Simulation summary

PBE predicts that CoNiSb6 (space group C2/m, no. 12) (biaxial ε_∥ = +2%, (001) plane) (remark: doubtful) has an electronic density of states near the Fermi level (within about 0.4 eV) of 0.423 states/eV per atom.

PBEsol predicts that La2O6PbZr (space group R32, no. 155) has a computed band gap of 1.77 eV.